| Crystal | Symmetry | Case | experiment | Theory | Result |
|---|---|---|---|---|---|
| SrTa2N2 | R-3m | - | - | r2SCAN | ρ_calc 11.06 g/cm³; energy relative to the most stable decomposition products 116 meV atom⁻¹; cohesion energy 6.49 eV per atom; total density of states (TDOS) at E_F 0.20 per eV per atom |
| CaCoN | P4_2/mmc, #131 | - | - | r2SCAN | ρ_calc 4.20 g/cm³; energy relative to the most stable decomposition products -21 meV atom⁻¹; cohesion energy 4.58 eV per atom |
| Zr6Hg6C5 | P-6m2, #187 | - | - | r2SCAN | ρ_calc 10.00 g/cm³; energy relative to the most stable decomposition products 6 meV atom⁻¹; cohesion energy 5.05 eV per atom; total density of states (TDOS) at E_F 0.16 per eV per atom |
| LiYC3Te2 | P21/m | - | - | r2SCAN | ρ_calc 4.37 g/cm³; energy relative to the most stable decomposition products 32 meV atom⁻¹; cohesion energy 5.57 eV per atom; total density of states (TDOS) at E_F 0.02 per eV per atom |
| TlBiTe2 (thallium bismuth telluride) | R-3m, #166 | non-spin-polarized | TlBiTe2 (rhombohedral, R-3m): density 8.06 g/cm³ (experimental density) | r²SCAN+rVV10 | ρ_calc 8.00 g/cm³; cohesion energy 2.82 eV per atom |
| Cu11Hg6CdSn5BTe24 | P1, #1 | - | - | HSEsol | ρ_calc 6.81 g/cm³ |
| Bi3SbTe6 | R-3m, #166 | - | - | r²SCAN+rVV10 | ρ_calc 7.29 g/cm³; energy relative to the most stable decomposition products -2 meV atom⁻¹; cohesion energy 2.78 eV per atom |
| Ta4CN3 | P6_3/mmc, #194 | - | - | r2SCAN | ρ_calc 14.89 g/cm³; energy relative to the most stable decomposition products 50 meV atom⁻¹; cohesion energy 7.87 eV per atom; total density of states (TDOS) at E_F 0.21 per eV per atom |
| Ti30WMo6N39 | C2/m, #12 | - | - | r2SCAN | ρ_calc 6.15 g/cm³; cohesion energy 6.47 eV per atom; total density of states (TDOS) at E_F 0.40 per eV per atom |
| Li2PdAl | F-43m | - | - | r2SCAN | ρ_calc 4.38 g/cm³; energy relative to the most stable decomposition products 11 meV atom⁻¹; cohesion energy 3.23 eV per atom; total density of states (TDOS) at E_F 0.35 per eV per atom |
| Ta5C4 | I4/mmm, #139 | - | - | r2SCAN | ρ_calc 14.56 g/cm³; cohesion energy 8.43 eV per atom; total density of states (TDOS) at E_F 0.466 per eV per atom |
| Bi2MoO6 | Pca2_1, #29 | - | density 8.281 g/cm³ (koechlinite, X-ray density) | r2SCAN | ρ_calc 8.07 g/cm³; energy relative to the most stable decomposition products -19 meV atom⁻¹; cohesion energy 4.77 eV per atom |
| Li2AgAs | Cmcm | - | - | r²SCAN+rVV10 | ρ_calc 4.66 g/cm³; energy relative to the most stable decomposition products 47 meV atom⁻¹; cohesion energy 2.87 eV per atom |
| K7BaSbTe3 | Immm, #71 | - | - | r²SCAN+rVV10 | ρ_calc 2.79 g/cm³; energy relative to the most stable decomposition products 31 meV atom⁻¹; cohesion energy 2.71 eV per atom |
| Cu2MgSiSe4 | Pmn2_1, #31 | - | density 4.676 g/cm³ (orthorhombic, single crystal, calculated from X-ray cell) | r2SCAN | ρ_calc 4.68 g/cm³; energy relative to the most stable decomposition products 14 meV atom⁻¹; cohesion energy 3.68 eV per atom |
| Zn(OH)F (zinc hydroxyfluoride) | Pnma, #62 | - | - | r2SCAN | ρ_calc 4.50 g/cm³; energy relative to the most stable decomposition products 26 meV atom⁻¹; cohesion energy 3.65 eV per atom |